* Ti3P in Pnma, (001) surface: DFT-PBEsol work function 3.61 eV
* Zr3P(001) slab in P42/n: DFT-r2SCAN work function 3.75 eV
* CoNi(001) slab in Pmma: DFT-r2SCAN work function 4.82 eV